{"formula": "Ti4ZnGeC2", "sg": "P-6m2", "xc": "DFT-LDA", "remark": "doubtful: it includes the strain energy of another functional's geometry", "formation energy [eV per atom]": -0.7}
{"formula": "CaTl2Br4", "sg": "C2/m", "case": "(100) surface, 12.2 Å film", "xc": "r2SCAN meta-GGA", "computed smallest direct gap [eV]": 3.938}
{"formula": "Hf2CrIn", "sg": "P4/mmm, tetragonal", "xc": "r2SCAN meta-GGA", "density of states within about 0.4 eV of the Fermi level [states/eV per atom]": 0.635}
{"formula": "BiSO", "sg": "I4/mmm, tetragonal", "xc": "HSEsol+SOC", "electron effective mass [electron masses]": 0.35}